{"formula": "a-InZnO (In:Zn = 1:2)", "case": "O atom (bonded to 2 In and 2 Zn; 3.25 Å from the defect) at an O vacancy (charge +2; the missing O was bonded to 3 In and 1 Zn; nearest metals In at 2.2 Å, Zn at 2.2 Å, In at 2.5 Å, In at 2.5 Å and Zn at 3.2 Å)", "xc": "LAK on r2SCAN geometries", "remark": "such values missed their lab check; a learned potential made the glass; includes a lasting rearrangement of the glass", "NQCC C_Q for ¹⁷O [MHz]": -3.02}
{"formula": "slab model of the orthorhombic Pca21 ZrO2 (001) surface (free-standing, 8 cation layers)", "case": "polar c axis, 2 H2O adsorbed on each surface per 27 Å² cell, surfaces labeled by the as-cut polarization", "xc": "r2SCAN+rVV10", "remark": "not checked against measurements; the film left that phase as it relaxed, and what it became depends on the search; sensitive to the arrangement of H; the k-mesh can miss a band edge", "IE of the P⁻ face [eV]": 5.24, "electron affinity E_vac − EC on the side with positive bound polarization charge [eV]": 0.73, "electron affinity of the negative polar surface [eV]": 0.74}